DFT results

When orthorhombic GdYSc$_2$O$_6$ (Pmn2$_1$) is calculated with HSE06 hybrid DFT, the E$_{form}$ is -3.69 eV atom⁻¹.

We ran r2SCAN meta-GGA on Te-site Se (SeTe) in tetragonal MgPd$_5$Te (P4/mmm) (on 1 of 4 sublattice sites) and found that its unit cell dimension a is 4.021 angstrom, its c-axis lattice parameter is 7.248 angstrom, its average of the 8 shortest interatomic distances from the doping site is 2.597 angstrom and its relative change in mean atomic volume is -1.323 %.

When rhombohedral Pt$_3$NiCuAl$_3$ (R3) is calculated with optB86b-vdW, the density of states N(E) averaged over approximately E$_F$ ± 0.4 eV is 0.423 states/eV per atom.

When a film with its surfaces parallel to the (10$\bar{1}$0) planes of Zr$_6$Ga$_2$Al (around 13 Å in thickness, indices relative to the ordered structure's axes) is calculated with HSE06 hybrid DFT, the calculated bandgap energy is 0.00 eV.

We ran HSE06 hybrid DFT on rhombohedral Ag$_2$Cu$_2$In (11$\bar{2}$0) (R$\bar{3}$m) (10.1 Å slab) and found that its density of states N(E) averaged over approximately E$_F$ ± 0.2 eV is 0.316 states/eV per atom.

When In3AlGaSbAs4 (Cm) is calculated with r2SCAN meta-GGA, the E$_{form}$ is -0.39 eV atom⁻¹.

We ran rev-vdW-DF2 on trigonal InSnCrF$_6$ (P3) and found that its E$_{form}$ is -2.39 eV atom⁻¹.

When a neutral Si monovacancy (VSi) (site 2 of 3) in monoclinic Si$_3$CGe$_2$ (Cm) (36-atom supercell) is calculated with DFT (PBEsol), the density of states N(E) averaged over approximately E$_F$ ± 0.4 eV is 0.143 states/eV per atom.

When tetragonal GeSi$_2$ (110) (I4$_1$/amd) (film thickness: 8.3 Å, termination: H) is calculated with WC, the VBM depth below vacuum is 5.00 eV.

We ran r2SCAN meta-GGA on neutral Ta on the Hf site (TaHf) in trigonal HfTa$_5$C$_6$ (P$\bar{3}$m1) (48-atom cell, chemical potentials of the pure elements) and found that its E$_f$ is 0.92 eV.

We ran HSE06 hybrid DFT on monoclinic La$_2$NiAgZn (010) (P2$_1$/m) (4.5 Å slab) and found that its density of states N(E) averaged over approximately E$_F$ ± 0.2 eV is 0.602 states/eV per atom.

When Mg-site Zn (ZnMg) in tetragonal Ca$_3$Mg$_2$Ag (P4/mmm) (on 1 of 8 sublattice sites) is calculated with vdW-DF-cx, the density of states N(E) averaged over approximately E$_F$ ± 0.4 eV is 0.752 states/eV per atom.